Formula & Symmetry & Case & Method & Remark & Result \\
\hline
a vacancy of Se in free-standing monolayer WSe2 (2H) under 2% biaxial tension & - & - & dielectric-dependent range-separated hybrid r²SCAN & such values missed their lab check & (0/-) defect level above the top of the valence band 1.88 eV; (0/-) defect level below the bottom of the conduction band 0.41 eV; defect level ε(0/-1) with respect to the vacuum level -3.96 eV \\
beta-Si$_{3}$N$_{4}$ & No. 176 & Rh$_\text{Si}$ defect, N↑ − N↓ equivalent to 0 μB at q = +1 and 1 μB at q = 0 & DD-r²SCAN & - & (+/0) defect level above the top of the valence band 1.51 eV; (+/0) defect level below the bottom of the conduction band 5.44 eV \\
tungstenite (WS$_{2}$) & No. 194 & Cl$_\text{S}$ defect & G₀W₀@r²SCAN + r²SCAN+rVV10 relaxation energies & a charge may not be stable; not converged with the cell's size; not checked against measurements & (0/-) defect level above the top of the valence band 1.58 eV \\
NH on P's site in free-standing monolayer phosphorene & - & - & rev-vdW-DF2 & such values missed their lab check & (+/0) defect level above the top of the valence band -0.37 eV; (+/0) defect level below the bottom of the conduction band 1.16 eV; defect level ε(+1/0) with respect to the vacuum level -5.53 eV; (0/-) defect level above the top of the valence band 0.66 eV; (0/-) defect level below the bottom of the conduction band 0.12 eV; defect level ε(0/-1) with respect to the vacuum level -4.50 eV \\
complex of Hf_Mo and a nearby H adatom in unsupported monolayer 2H-MoS$_{2}$ & - & - & rev-vdW-DF2 & the same atoms are lower as another defect; such values missed their lab check & (+/0) defect level above the top of the valence band -0.21 eV; (+/0) defect level below the bottom of the conduction band 1.94 eV; defect level ε(+1/0) with respect to the vacuum level -6.37 eV; (0/-) defect level above the top of the valence band 0.66 eV; (0/-) defect level below the bottom of the conduction band 1.07 eV; defect level ε(0/-1) with respect to the vacuum level -5.50 eV \\
nitrogen substituting for oxygen in amorphous In$_{2}$O$_{3}$ & - & O site originally coordinated by four In atoms at 2.06, 2.08, 2.19 and 2.24 Å & DFT-r2SCAN & a learned potential made the glass; not checked against measurements, and a related check on crystals missed; one site in one model & (+/-) defect level above the top of the valence band 0.75 eV \\
wurtzite GaN & P63mc & K on Ga's site, net spin 1 μB at charge -1 and 0 μB at charge -2 & DFT-r2SCAN & this method missed its lab check & (-/2-) defect level above the top of the valence band 1.13 eV; (-/2-) defect level below the bottom of the conduction band 1.23 eV \\
t-ZrO$_{2}$ & - & P$_\text{O}$ defect & DFT-HSE06 & an unsure finite-size correction; the host's gap may be too narrow; not checked against measurements & (7+/+) defect level above the top of the valence band 3.74 eV; (7+/+) defect level below the bottom of the conduction band 2.00 eV \\
interstitial oxygen in amorphous indium gallium oxide (In:Ga = 1:5) & - & where, in charge state 0, a peroxide bond joins an O lying 1.97 and 2.01 Å from two Ga atoms to an O lying 1.95 Å from Ga and 2.23 Å from In & DFT-r2SCAN & a learned potential made the glass; not checked against measurements, and a related check on crystals missed; one site in one model & (0/2-) defect level above the top of the valence band 1.20 eV \\
zircon-type HfSiO$_{4}$ & - & (F$_\text{O}$ + V$_\text{O}$) complex, ground-state configuration in each charge state & DFT-HSE06 & not checked against measurements & (3+/+) defect level above the top of the valence band 3.26 eV; pressure coefficient of the energy separation from the VBM up to the (+3/+1) level -25 meV/GPa; pressure coefficient of the (+3/+1) transition level relative to the conduction band, as depth below the CBM 49 meV/GPa \\
4H-SiC & No. 186 & Ni$_\text{C}$ defect, site 2a, first coordination shell 4 × Si, average site–Si distance 1.89 Å & DD-RSH-CAM & less sure for a partly filled d or f shell; this method missed its lab check & (2+/+) defect level above the top of the valence band 1.72 eV; (2+/+) defect level below the bottom of the conduction band 1.61 eV; (+/0) defect level above the top of the valence band 2.10 eV; (+/0) defect level below the bottom of the conduction band 1.24 eV; (0/-) defect level above the top of the valence band 2.89 eV; (0/-) defect level below the bottom of the conduction band 0.45 eV \\
ordered Ga$_{0.125}$Al$_{0.875}$N & No. 8 & Ti$_\text{i}$ defect, ordered alloy & G₀W₀@r²SCAN + r²SCAN relaxation energies & a lower state may be missing; less sure for a partly filled d or f shell; a charge may not be stable; the host's gap may be too narrow; not converged with the cell's size; not checked against measurements & (-/2-) defect level above the top of the valence band 5.16 eV \\